compound  experiment  functional  ρ_calc [g/cm3]  decomposition energy ΔE_d (compound minus competing phases) [meV/atom]  atomization energy per atom [eV per atom]  DOS at E_F [per eV per atom]
cubic Laves phase ScAl2  density 3.017 g/cm³ (X-ray density)  DFT (r2SCAN)  3.05  -50  4.27  0.57